Computed values

Within PBE, BInN<sub>2</sub> in P3m1 is found to have a density of 5.946 g/cm^3, a ⟨d<sub>NN</sub>⟩ of 1.753 angstrom, a unit-cell edge length a of 3.077 angstrom, a lattice parameter c of 10.47 angstrom and a ⟨d<sub>NN</sub>⟩ (In site, 4-fold coordination) of 2.089 angstrom.
Within PBEsol, Cd<sub>3</sub>MnO<sub>4</sub> in Pm-3m (uniaxial strain ε = -1.5% along [001]) is found to have a density of 7.592 g/cm^3, a ⟨d<sub>NN</sub>⟩ of 2.287 angstrom, a shortest Cd–neighbor distance in the first coordination shell of 2.287 angstrom, a maximum distance from Cd to its first-shell neighbors of 2.335 angstrom and a mean strain normal to the load axis of 0.572 %.
Cr<sub>5</sub>N<sub>7</sub>W<sub>2</sub> in P-6m2 was studied in r²SCAN, where its density equals 9.827 g/cm^3, its ⟨d<sub>NN</sub>⟩ equals 2.064 angstrom, its unit-cell edge length a equals 2.759 angstrom, its lattice parameter c equals 18.60 angstrom and its ⟨d<sub>NN</sub>⟩ (Cr site, 6-fold coordination) equals 2.055 angstrom.
AlGa<sub>2</sub>InO<sub>6</sub> in R3 (R3 configuration, 23% heteroatomic pairs) was studied in PBE, where its density equals 5.968 g/cm^3, its ⟨d<sub>NN</sub>⟩ equals 1.953 angstrom, its unit-cell edge length a equals 5.119 angstrom and its lattice parameter c equals 27.75 angstrom.